crystal & symmetry & case & method & remark & result \\
\hline
GaN(0001) at θ(Cl) = 0.75 ML with respect to top-layer Ga & - & reaction Ga(OH)* + Cl* + H2O(g) → Ga(OH)2* + HCl(g) at a top Ga atom (originally bonded to 3 N and 2 Cl), 1.05 nm² cell & rev-vdW-DF2//r2SCAN+rVV10 & not checked against measurements; the polar slab has an unscreened field & reaction energy of the ligand's uptake 0.27 eV \\
SiH$_{3}$N(CH$_{3}$)$_{2}$(ads) → SiH$_{2}$N(CH$_{3}$)$_{2}$(ads) + H(ads) on WSi$_{2}$(112) (tetragonal, Si termination, O precoverage 12.9 nm⁻²) & - & 1.24 nm² cell & optB88-vdW//rev-vdW-DF2 & the same calculation in rev-vdW-DF2 missed its lab check on clean surfaces' barriers; the surface itself rearranges; may include a further rebuilding of the surface; any barrier to entering the layer is left out & energy of the transition state relative to the gas-phase reactant -0.28 eV \\
IGZO & P2/m & defect pair of a zinc-on-gallium antisite defect and the oxygen vacancy, Ga and Zn ordered in rows, charge 0, spin 1/2, on the O site with 2 Ga and 2 Zn at a mean 1.99 Å, about Cs symmetry & DD-PBE0 on HSE06 geometries & this charge is never the stable one & net spin on all the Ga atoms 0.04 electrons; net spin on all the In atoms 0.02 electrons; net spin on all the O atoms 0.37 electrons; net spin on all the Zn atoms 0.57 electrons \\
cobalt & P6$_{3}$/mmc & surface step with line direction [$\bar{1}$2$\bar{1}$0] on the (10$\bar{1}$0) plane, unreconstructed, terrace ending in a close pair of planes, one layer high, from the vicinal (40-41) surface with terraces 15.8 Å wide, second lowest-energy edge termination in PBEsol, whose least coordinated atom is Co with 6 neighbours & PBEsol & - & lowering of the step energy by relaxation (per period) 129 meV; number of missing neighbours per period (within 2.92 Å, beyond the terraces') 3; step period 2.45 Å; step height 2.13 Å \\